- TiGeO4 (space group Cmmm), (010) surface, 16.1 Å film: LDA+U ionization energy 7.76 eV